DFT results

hexagonal yttrium orthoscandate (YScO3) (P63/mmc), -1.5% biaxial strain in the (0001) plane
functional: DFT (PBE)
strain component in the direction normal to (0001): 1.393 %

InAlPBi (R3m), -3% biaxial strain in the (0001) plane
functional: DFT (PBEsol)
strain component in the direction normal to (0001): 1.847 %

rhombohedral SiGe (R3m), +2.4% biaxial strain in the (0001) plane
functional: DFT (PBEsol)
strain component in the direction normal to (0001): -0.963 %

trigonal Mo2Se3Te (P3m1), -2% biaxial strain in the (0001) plane
functional: PBE+D3(BJ)
strain component in the direction normal to (0001): 0.868 %

rhombohedral In2GaAl2N5 (R3m), +1.2% biaxial strain in the (0001) plane
functional: DFT (PBEsol)
strain component in the direction normal to (0001): -0.590 %

hexagonal LuNbSe4 (P-6m2), +1% biaxial strain in the (0001) plane
functional: PBE+D3(BJ)
strain component in the direction normal to (0001): -0.715 %

trigonal W3VS7Se (P3m1), +1% biaxial strain in the (0001) plane
functional: PBE+D3(BJ)
strain component in the direction normal to (0001): -0.307 %

ZnSiN2 (P3m1), +0.75% biaxial strain in the (0001) plane
functional: DFT (PBE)
strain component in the direction normal to (0001): -0.314 %

rhombohedral elemental antimony, +2.4% biaxial strain in the (0001) plane
functional: DFT (PBE)
strain component in the direction normal to (0001): -2.462 %

rhombohedral MgZnO2 (R3m), -1.6% biaxial strain in the (0001) plane
functional: DFT (PBE)
strain component in the direction normal to (0001): 1.103 %

rhombohedral As8Te9 (R-3m), -1.5% biaxial strain in the (0001) plane
functional: PBE+D3(BJ)
strain component in the direction normal to (0001): 1.722 %

trigonal GeBi2Sb2Te7 (P-3m1), +0.5% biaxial strain in the (0001) plane
functional: rev-vdW-DF2
strain component in the direction normal to (0001): -0.621 %

rhombohedral CuAlTi2O6 (R3), -2.25% biaxial strain in the (0001) plane
functional: DFT (r2SCAN)
strain component in the direction normal to (0001): 1.833 %

rhombohedral InAlO3 (R3), +0.75% biaxial strain in the (0001) plane
functional: DFT (PBEsol)
strain component in the direction normal to (0001): -0.437 %

trigonal TiSnS4 (P3m1), -2% biaxial strain in the (0001) plane
functional: PBE+D3(BJ)
strain component in the direction normal to (0001): 1.116 %

rhombohedral ReAg2Cl6 (R-3), -2.4% biaxial strain in the (0001) plane
functional: rev-vdW-DF2
strain component in the direction normal to (0001): 2.464 %

trigonal Cd2SeTe (P3m1), +0.75% biaxial strain in the (0001) plane
functional: DFT (PBE)
strain component in the direction normal to (0001): -0.575 %

CeC3O6H3 (R3m), -2% biaxial strain in the (0001) plane
functional: DFT (PBEsol)
strain component in the direction normal to (0001): 1.834 %

hexagonal Li9Sn4 (P63/mmc), +1.6% biaxial strain in the (0001) plane
functional: DFT (PBE)
strain component in the direction normal to (0001): -0.016 %

rhombohedral CdHgS2 (R3m), -1.2% biaxial strain in the (0001) plane
functional: DFT (r2SCAN)
strain component in the direction normal to (0001): 1.137 %

rhombohedral Zn3InAlO6 (R3m), +0.5% biaxial strain in the (0001) plane
functional: DFT (r2SCAN)
strain component in the direction normal to (0001): -0.413 %

hexagonal Co7Ge4 (P-6m2), +1% biaxial strain in the (0001) plane
functional: DFT (LDA)
strain component in the direction normal to (0001): -0.743 %

trigonal MgCdZnO3 (P3m1), +0.5% biaxial strain in the (0001) plane
functional: DFT (PBEsol)
strain component in the direction normal to (0001): -0.549 %

Ru5Pt3 (P-6m2), -2% biaxial strain in the (0001) plane
functional: DFT (r2SCAN)
strain component in the direction normal to (0001): 1.574 %